First-principles data

Formula & Space group & Case & Functional & Remark & Result \\
\hline
O-covered W(110) (0.50 ML, threefold sites, 2×1) & - & C atom (in CO; bonded to O, and to 3 W of the surface) of reacted Mo(CO)6 (split into C5MoO5 (on O) and CO (on W)), adsorption density 0.88 nm⁻² & r2SCAN on r2SCAN+rVV10 geometries & other products may be lower & Bader atomic charge q(C) in the electronic ground state 0.57 e; final-state partial charge on C from Bader analysis, including the charge of the core hole -0.12 e; extra electrons in the adsorbate's Bader volumes with the core hole relative to the ground state (overestimate of charge transfer) 1.14 \\
the third transition state in the aqueous cleavage of the Ti-O bond of Ti(OH)3-OTi(OH)3 (a cluster model of TiO2) by H2SO4 & - & 3 further explicit waters, etchant at 1 mol/L, its parts already together, a path on which the metal first binds the new group; at this point: Ti-O breaks & ωB97M-V/SMD//B3LYP-D4 & - & Wiberg bond index of the Ti–O bond to the leaving group 0.04; IAO partial charge of the central Ti 1.41 e; q$_{IAO}$(leaving O) -0.77 e \\
dissociation of adsorbed Ru(acac)2(CO)$_{2}$ into Ru(acac)(CO)$_{2}$* and acac* on ruthenium(0001) bearing an Zn precoverage of 15.7 nm⁻² & - & 1.59 nm² cell, acac: acetylacetonate & RPBE//rev-vdW-DF2 & DFT didn't follow the whole path; it binds differently on the clean surface; the clean surface's value is doubtful & transition-state energy relative to that on the clean surface, both referenced to the gas phase 0.91 eV \\
reaction CoCp2* + O* → Co(Cp)* + cyclo[CH(O)CHCHCHCH]* on Co(0001) & - & - & rev-vdW-DF2 & this method puts whole depositions too far uphill & reaction energy with each species adsorbed separately -0.43 eV \\
pristine Pd(111) & - & reacted GaMe3 (split into CH3Ga (on Pd) and 2 × CH3 (on Pd)), adsorption density 0.95 nm⁻² & r2SCAN on r2SCAN+rVV10 geometries & other products may be lower & Φ_(surface+adsorbate) 4.59 eV \\
bare non-crystalline Al$_{2}$O$_{3}$ & - & C atom (in C2H5O; bonded to 3 H and C) of reacted EtOH (split into C2H5O (on Al) and H (on O)), adsorption density 0.90 nm⁻² & r2SCAN ΔSCF on r2SCAN+rVV10 geometries & not checked against measurements; one small patch, and a learned potential made the glass; other products may be lower & ΔBE(C 1s) relative to the C bonded to 3 H and C in gaseous C2H5OH -0.79 eV; initial-state part of the C 1s shift (relative to C bonded to 3 H and C in gaseous EtOH) 0.13 eV; final-state (screening) part of the C 1s shift (relative to C bonded to 3 H and C in gaseous EtOH) -0.92 eV \\
gaseous AlOBr & - & name: bromooxoaluminium & binary-encounter-Bethe (BEB) theory on Hartree-Fock orbitals with an ωB97M-V threshold & this method missed its lab check & maximum total electron-impact ionization cross section 8.28 Å² \\
H$_{2}$S/zb-ZnS(110) (one molecule per top-layer Zn, 1/3 dissociated into SH and H) & - & band of the Zn-S stretch of SH bonded to Hf and Zn (mixed with the antisymmetric Hf-Cl stretch of Cl bonded to Hf; 2 modes per cell) at the reacting site after the step S-H* + HfCl4 → S-HfCl3* + HCl, A$_{cell}$ = 1.2 nm² & GGA-PBEsol & the product may have lower forms & average length of the bonds undergoing the stretching vibration 2.308 angstrom \\
amorphous SiO$_{2}$ surface with 4.1 OH groups per nm² & - & band of the symmetric C-H stretch of CH3 bonded to C (the lower in wavenumber of 2 such; one mode per cell) at the reacting site before the step (O)2Hf(NEtMe)2* + H2O → (O)2Hf(NEtMe)(OH)* + HNEtMe (earlier: Hf(NEtMe)4 binds at O-H and loses NEtMe as HNEtMe, then the grafted group loses NEtMe as HNEtMe to another O-H), A$_{cell}$ = 1.5 nm² & GGA-PBEsol & one small patch, and a learned potential made the glass & average length of the bonds undergoing the stretching vibration 1.108 angstrom \\
amorphous Ga-Zn-O with Ga:Zn = 2:1 & - & Zn atom (bonded to 4 O at 1.85 to 2.00 Å), sample 4, generated by quenching, no defect introduced & r²SCAN & such values missed their lab check; a learned potential made the glass & ⁶⁷Zn quadrupole coupling constant (C_Q) -16.7 MHz; electric field gradient asymmetry parameter 0.63 \\
gaseous CuH(dmap) & - & name: (1-dimethylamino-2-propoxo)hydridocopper & G0W0@ωB97X-D3(BJ)//ωB97X-D3(BJ) & not checked against measurements & electron binding energy of occupied level 19, numbered downward from the highest with degenerate levels taken together 13.3 eV; electron binding energy of occupied level 20, numbered downward from the highest with degenerate levels taken together 13.5 eV; electron binding energy of occupied level 21, numbered downward from the highest with degenerate levels taken together 13.6 eV; electron binding energy of occupied level 22, numbered downward from the highest with degenerate levels taken together 14.0 eV; electron binding energy of occupied level 23, numbered downward from the highest with degenerate levels taken together 14.4 eV; electron binding energy of occupied level 24, numbered downward from the highest with degenerate levels taken together 14.4 eV \\
SiH$_{2}$Cl$_{2}$ on 1 ML H-capped Ge(110) (one H atop each top Ge) & - & molecular adsorption, coverage 0.74 nm⁻² & r2SCAN+rVV10 & - & Bader charge on the adsorbate (net, positive for electron loss) -0.01 e; adsorption-induced vacuum level shift -0.05 eV \\
gas-phase dissociation MgCp(SiMe3)⁺ → Mg(SiMe3)⁺ + Cp & - & - & ωB97M-V//ωB97X-D3(BJ) & not checked against measurements & dissociation energy (T = 0 K) 1.96 eV \\
gas-phase dissociative ionization e⁻ + GeMe3(dmp) → GeMe2(dmp)⁺ + CH3 + 2 e⁻ & - & dmp: 3-dimethylaminopropyl & PBE0-D3(BJ)//ωB97X-D3(BJ) & not checked against measurements & 0 K thermochemical limit for the reaction 7.37 eV \\
β-ZrF$_{4}$ (100) facet & - & reaction Zr(N2H4)* + 4 F* → Zr vacancy + ZrF4(N2H4)(g) at a top Zr atom (originally bonded to 6 F), A = 1.54 nm² per surface cell & HSE06-D3(BJ)//r2SCAN+rVV10 & not checked against measurements; a state may be metastable & etch product desorption energy 3.84 eV \\
an extra Rh atom in amorphous Si4O5N2 & - & charge 0, mean over cells & r²SCAN & a learned potential made the glass & Q$_{Bader}$(Rh) at the saddle point of the migration path 0.09 e; total magnetic moment at the transition state of migration 1 μ_B; nearest-neighbor distance of Rh at the transition state of migration 2.25 angstrom; glass strain energy at the top of the migration barrier 0.80 eV \\
initially bare ZrN(100) after replacing 2.4 N per nm² with O & - & removal of one surface atom as Zr(g), A = 0.84 nm² per surface cell & rev-vdW-DF2//r2SCAN+rVV10 & not checked against measurements; an upper bound & E$_{removal}$ (easiest site found, any ligands from the surface) 8.15 eV \\
CHCHCHC adsorbed on Al/Cu-terminated η2-CuAl(001) (axes b < c < a) & - & - & optB88-vdW//rev-vdW-DF2 & the same calculation in rev-vdW-DF2 missed its lab check & E$_{f}$ (vs. CH$_{4}$(g), H$_{2}$(g)) 5.02 eV \\
amorphous In-Ga-Zn oxide (In:Ga:Zn = 3:1:1) & - & Ga atom (bonded to 4 O; 3.20 Å from the defect) at interstitial H (charge -1; as H on metal; nearest metals In at 1.9 Å, In at 1.9 Å, Ga at 3.2 Å, Ga at 3.3 Å and Ga at 3.3 Å) & r²SCAN & not checked against measurements; a learned potential made the glass; usually not the lowest form at this charge; without the cell's charged background, about 0.2 eV higher per unit of positive charge; with the core hole its sign may differ & initial-state gallium 1s core-electron binding energy minus its mean value in the film without defects -0.06 eV; initial-state Ga 1s core-level binding energy shift relative to the same atom in the defect-free structure -0.03 eV \\
HN(CH$_{3}$)$_{2}$* dissociation to N(CH$_{3}$)$_{2}$* and H* on Mo/Si-terminated t-MoSi$_{2}$(110) & - & - & harmonic transition-state theory on r2SCAN+rVV10//rev-vdW-DF2 & the same calculation in rev-vdW-DF2 missed its lab check on barriers & 200 °C forward rate constant, log10(k/s⁻¹) 0.2; 300 °C forward rate constant, log10(k/s⁻¹) 2.6; 400 °C forward rate constant, log10(k/s⁻¹) 4.3; log10 of the backward rate constant in site⁻¹ s⁻¹ at 300 °C and unit coverages 3.4; log10 of the fraction of gas-phase collisions with the surface that lead to reaction at 300 °C -2.7 \\
inward diffusion of C at the Mo(111) surface & - & 1.9 C atoms/nm², from its most stable site on the surface to that up to 2.15 Å deep & r2SCAN+rVV10 + harmonic transition-state theory on rescaled rev-vdW-DF2 geometries and vibrations & the same calculation in rev-vdW-DF2 missed its lab check & base-10 logarithm of the rate constant in s⁻¹ at 200 °C -13.8; base-10 logarithm of the rate constant in s⁻¹ at 300 °C -9.1; base-10 logarithm of the rate constant in s⁻¹ at 400 °C -5.9 \\
amorphous Ga2O3 & - & O atom (bonded to 3 Ga; 2.70 Å from the defect) at an O vacancy (charge 0; the missing O was bonded to 3 Ga; nearest metals Ga at 1.6 Å, Ga at 1.8 Å, Ga at 2.1 Å, Ga at 3.1 Å and Ga at 3.3 Å) & r²SCAN & such values missed their lab check; a learned potential made the glass & ¹⁷O C_Q 6.01 MHz; electric field gradient asymmetry parameter 0.47 \\
initially unpassivated rhodium (111) surface with oxygen adsorbed to an areal density of 5.4 atoms/nm² & - & removal of one surface atom as RhO2(g), A = 0.75 nm² per surface cell & r2SCAN+rVV10 & not checked against measurements; an upper bound; its electronic state is in doubt; r2SCAN+rVV10's magnetism here may be an artefact & E$_{removal}$ (easiest site found, any ligands from the surface) 7.53 eV \\
atomic B adsorbed on Ir(100) & - & - & rev-vdW-DF2 & - & shortest adsorbate-to-substrate B–Ir bond distance 2.10 angstrom \\
β-Si$_{3}$N$_{4}$(0001) with surface densities of 6.0 nm⁻² for NH$_{2}$ and 6.0 nm⁻² for NH & - & band of the N-H stretch of hydrogen-bonded NH bonded to two Si (one mode per cell) at the reacting site after the step N-H* + HfBr4 → N-HfBr3* + HBr, A$_{cell}$ = 1.5 nm² & r2SCAN+rVV10 & the product may have lower forms & average length of the bonds undergoing the stretching vibration 1.034 angstrom; Cartesian harmonic force constant k coupling the two atoms along their bond 32.2 eV/Å²; d$_{HB}$(H···N) 1.85 angstrom \\
a single In adatom on bare wurtzite ZnO(10-10) & - & - & GGA-PBEsol & the same calculation in r2SCAN+rVV10 missed its lab check on barriers & lowest hopping diffusion barrier 0.332 eV; hopping diffusion barrier E$_{hop}$ along the next-easiest direction after the easiest 1.099 eV \\
gaseous SnF2Cl & - & name: chlorodifluorotin & binary-encounter-Bethe (BEB) theory on G0W0 levels//ωB97X-D3(BJ) & not checked against measurements & electron energy at the peak of the ionisation cross section 84 eV \\
amorphous In-Ga-O with In:Ga = 2:1 & - & O atom (bonded to 2 In and 1 Ga; 1.61 Å from the defect) at an O vacancy (charge +2; the missing O was bonded to 3 In; nearest metals In at 1.8 Å, In at 2.1 Å, In at 2.5 Å, In at 3.3 Å and Ga at 3.3 Å) & r²SCAN & such values missed their lab check; a learned potential made the glass; includes a lasting rearrangement of the glass & ¹⁷O C_Q 4.63 MHz; electric field gradient asymmetry parameter 0.55 \\
interstitial Ge atom in organosilicate glass (SiCOH) with one methyl per three Si atoms & - & q = 0, average of the lowest-energy sites of the cells & r²SCAN & this method missed its lab check; the glass is a bond-switching model & separation of the germanium atom from its closest neighbor 1.57 angstrom \\
HfN & Fm-3m & vacancy-mediated migration of In, replacing hafnium, with a hafnium-site vacancy as its partner & PBEsol on r2SCAN geometries & not checked against measurements; activation energies built on it missed their lab check & migration barrier in all three dimensions 4.71 eV; highest transition-state energy among the impurity hops, referenced to the ground-state impurity–vacancy complex 1.71 eV \\
Ga on Hf's site near the interface of amorphous HfO2 on amorphous InGa3Zn2O8 & - & 6.1 Å into the amorphous HfO2 from interface 1, at a site bonded to 7 O, Fermi level at the VBM of amorphous InGa3Zn2O8, against α-Ga and hcp Hf & HISS & one site in one model; a hybrid's energy for a metal is a doubtful reference; not checked against measurements & formation energy of the 0 charge state 7.90 eV; formation energy of the -1 charge state 9.98 eV \\
interstitial O near the interface of amorphous La2O3 on amorphous SiO2 & - & 2.7 Å into the amorphous La2O3 from interface 1, bonded to 2 La + 1 O at charge 0, bonded to 3 La + 1 Si at charge -2 & TASK & one site in one model; a metastable level in HSE06; the same calculation in HSE06 missed its lab check & ε(0/-1) − E$_{VBM}$, a-La$_{2}$O$_{3}$ 1.15 eV \\